Calculated properties

Co4InSn4Pb3 in Amm2; SevenNet-l3i5 (machine-learned potential); polycrystalline transverse sound velocity 1.343 km s⁻¹; Debye temperature from elastic wave velocities 166.9 K
tetragonal Ir3Rh5 in P4/mmm, (110) face, t_film = 3.8 Å; HSE06 (remark: doubtful: it includes the strain energy of another functional's geometry); E_surf 2.89 J m⁻²
NiAs-type scandium monotelluride in P6_3/mmc, Ag_Sc, substitution level 1/18; HSE06 (remark: doubtful); energy of substitution 1.39 eV
BaGa5, (10-10) film, about 8 Å thick; rMS-RPBEl (remark: doubtful); density of states within about 0.2 eV of the Fermi energy 0.282 states/eV per atom
tetragonal LaRuNAs in P4/nmm, neutral V_La, 32-atom simulation cell; r2SCAN; density of states within about 0.4 eV of the Fermi energy 0.379 states/eV per atom
Pt4SSe4Te3 in P1, Bi substituting for Se (site 4 of 4), 1 in 8; rVV10 (remark: doubtful: the average over energy may be far from the value at the Fermi level itself, and can even change the other way); density of states within about 0.4 eV of the Fermi energy 0.357 states/eV per atom
trigonal NiAgCu2Al6 in P3m1; EAM (force field); lowest optical-branch frequency at the BZ center (negative for an imaginary mode) 35.83 cm-1
monoclinic Bi3SbAs4Se4 in Cm; rev-vdW-DF2 (remark: doubtful: the cell and its end members may not have kept one structure); alloy formation enthalpy from the C2/m parent compounds BiAsSe and SbAsSe 1.190 meV per atom
monoclinic Y2ScGaN4 in C2/m, (010) face, t_film = 6.5 Å; r2SCAN; EA 1.80 eV
cubic Nb3In in Pm-3n; LDA; density of states within about 0.4 eV of the Fermi energy 1.354 states/eV per atom
Co7Pd4Ni3 in P3m1, Pt substituting for Pd (site 4 of 4), 25% Pt; LDA; density of states within about 0.4 eV of the Fermi energy 1.406 states/eV per atom; spin polarization near the Fermi level -25.00 %; net spin magnetisation per cell 12.72 μB; largest single-site spin moment (m_max) 1.749 μB
CrFCl2 in Immm, Br substituting for Cl, 1 in 16; HSE06; computed maximum gap around the Fermi energy 3.599 eV; computed ε(lowest unoccupied) − ε(highest occupied) 3.599 eV; net spin magnetisation per cell 0.000 μB; largest single-site spin moment (m_max) 2.591 μB